Calculated properties

Calculations on BaMo2O6 [P4/mmm] with r²SCAN yield a total magnetic moment per atom of 0.00 μ_B/atom. With r2SCAN+rVV10, we obtain for NbV2Se2 [P-3] a total magnetic moment per atom of 0.00 μ_B/atom. With r2SCAN+rVV10, we obtain for TlIn3Al4Se8 [P-1] a total magnetic moment per atom of 0.00 μ_B/atom. Calculations on Ba2Ge2Bi [Pmc2_1] with r²SCAN yield a total magnetic moment per atom of 0.00 μ_B/atom. Calculations on Cr2SnO5 [Cc] with r2SCAN+U+rVV10 yield a total magnetic moment per atom of 0.00 μ_B/atom. Calculations on YCuTeS [P3m1] with r2SCAN+rVV10 yield a total magnetic moment per atom of 0.00 μ_B/atom. With r2SCAN+rVV10, we obtain for C3H [R-3m] a total magnetic moment per atom of 0.00 μ_B/atom. With r2SCAN+rVV10, we obtain for NbO(CO3) [P42/mnm] a total magnetic moment per atom of 0.00 μ_B/atom. With r²SCAN, we obtain for Li5Fe4Co2As6 [P4mm] a total magnetic moment per atom of 0.00 μ_B/atom. Calculations on Fe2Ti2O7 [Cm] with r2SCAN+U yield a total magnetic moment per atom of 0.00 μ_B/atom. Calculations on BiRuO5 [P-1] with r2SCAN+rVV10 yield a total magnetic moment per atom of 0.07 μ_B/atom. With r²SCAN, we obtain for Y3Ni6N [C2/m] (remark: the magnetic order is undecided) a total magnetic moment per atom of 0.19 μ_B/atom. With r2SCAN+rVV10, we obtain for Cu3SF [P2_1] a total magnetic moment per atom of 0.00 μ_B/atom. Calculations on BiSiTe3 [R-3] with r2SCAN+rVV10 yield a total magnetic moment per atom of 0.00 μ_B/atom. With r²SCAN, we obtain for CaZr2S3 [P63/mmc] a total magnetic moment per atom of 0.00 μ_B/atom. Calculations on Ca3LaMnBi5 [Pmm2] with r²SCAN yield a total magnetic moment per atom of 0.02 μ_B/atom. With r2SCAN+rVV10, we obtain for NbCo2 [I4/mmm] a total magnetic moment per atom of 1.00 μ_B/atom. Calculations on ScCrTaO7 [C2/m] with r2SCAN+rVV10 yield a total magnetic moment per atom of 0.00 μ_B/atom. Calculations on MnBe2Sb [P4/nmm] with r2SCAN+rVV10 yield a total magnetic moment per atom of 0.00 μ_B/atom. Calculations on Mo7Si3 [P4_2/mmc] with r²SCAN yield a total magnetic moment per atom of 0.00 μ_B/atom. With r²SCAN, we obtain for NbWCo2 [Fm-3m] a total magnetic moment per atom of 1.07 μ_B/atom. Calculations on Y4N2Se2S [C2/m] with r²SCAN yield a total magnetic moment per atom of 0.00 μ_B/atom. With r²SCAN, we obtain for Ba2AgC [P-1] (remark: the magnetic order is undecided) a total magnetic moment per atom of 0.04 μ_B/atom. With r²SCAN, we obtain for PbHf2O2 [I4/mmm] a total magnetic moment per atom of 0.00 μ_B/atom. With r2SCAN+U, we obtain for Cu2Zn2MnSnO6 [Pm] a total magnetic moment per atom of 0.00 μ_B/atom. With r2SCAN+rVV10, we obtain for Bi2GeS5 [Pbca] a total magnetic moment per atom of 0.00 μ_B/atom. Calculations on InSnSiN3 [P2_1] with r2SCAN+rVV10 yield a total magnetic moment per atom of 0.00 μ_B/atom. Calculations on ordered GeSe0.5S0.5 [Pm] with r2SCAN+rVV10 yield a total magnetic moment per atom of 0.00 μ_B/atom. Calculations on S [C2/c] with r2SCAN+D4 yield a total magnetic moment per atom of 0.00 μ_B/atom. Calculations on Th2GeTe [R-3m] with r2SCAN+rVV10 yield a total magnetic moment per atom of 0.00 μ_B/atom. Calculations on SrYSnSb3 [Pm] with r²SCAN yield a total magnetic moment per atom of 0.00 μ_B/atom. Calculations on Co5Si3 [P6_3/mcm] with r²SCAN yield a total magnetic moment per atom of 0.59 μ_B/atom.